{"formula": "otherwise clean Si(001)-2×1 with an in-plane strain of −3.0%", "case": "reaction H* + H* → H2(g) (recombinative desorption) at neighbouring atoms of two dimers in one row (Si-H and Si-H), lateral cell area of 2.22 nm²", "xc": "r2SCAN+rVV10", "remark": "a state with two lone dangling bonds may have a lower, spin-polarized form", "zero-point correction to the reaction energy (to the separated products) [eV]": -0.16}
{"formula": "aminated monoclinic HfO2(001), with 3.8 bridging NH2 and 3.8 bridging OH per nm²", "case": "etch step HF(g) → F (on 1 Hf) + H (on 1 O) (HF splitting its H-F bond, starting over Hf and O), 1.06 nm² cell", "xc": "r2SCAN+rVV10", "remark": "the surface is metastable, as it has a lower form", "zero-point correction to the reaction energy (from the separated reactants to the product) [eV]": 0.10}
{"formula": "Si0.5Ge0.5(100)-(2×1), with one F on each dimer atom", "case": "etch step (*Ge)(*GeF)(*Si)SiF + F2(g) → (*Ge)(*GeF)SiF2 + *SiF (F2 breaking the Si-Si back bond), at the Si that starts bonded to F at 1.59, Si at 2.35, Ge at 2.39 and Ge at 2.47 Å, whose 2.35 Å bond breaks, 1.22 nm² cell", "xc": "r2SCAN+rVV10", "remark": "one random arrangement of the alloy", "zero-point correction to the reaction energy (from the separated reactants to the product) [eV]": 0.08}
{"formula": "β-Si₃N₄(0001) surface with 6.0 NH₂/nm² and 6.0 NH/nm²", "case": "reaction N-SiH3* + H → N-SiH2* + H2 (hydrogen abstraction by a radical; following N-H* + SiH3(NiPr2) → N-SiH3* + HNiPr2; the grafted Si is bonded to one NH of the surface), lateral cell area of 1.50 nm²", "xc": "r2SCAN+rVV10", "zero-point correction to the reaction energy (from the separated reactants to the separated products) [eV]": 0.01}
{"formula": "amorphous SiO2 with 4.1 Si-CH3 per nm²", "case": "etch step (*O)2Si(CH3)2 + HCl(g) → (*O)SiCl(CH3)2 + *OH (HCl breaking the Si-O back bond), at the Si that starts bonded to O at 1.64, O at 1.65, C at 1.84 and C at 1.85 Å, whose 1.65 Å bond breaks, 1.45 nm² cell", "xc": "r2SCAN+rVV10", "remark": "may include the release of crowding strain; one patch of a glass that a learned potential made; one site of one small amorphous model", "zero-point correction to the reaction energy (from the separated reactants to the product) [eV]": 0.12}